| Crystal | Space group | System | Theory | Energy quantum of the softest of the three localised carbon vibrations with the host held fixed [meV] | Second-lowest of the three local vibrational mode energies of C (host atoms fixed) [meV] | Energy of the highest of the three local vibrational modes of C in a frozen host lattice [meV] |
|---|---|---|---|---|---|---|
| TiN | Fm-3m | interstitial carbon, most stable site: C substituting for N with the N atom pushed out, C with 1 N neighbours, N atoms relaxed off their lattice sites | r2SCAN | 64 | 64 | 117 |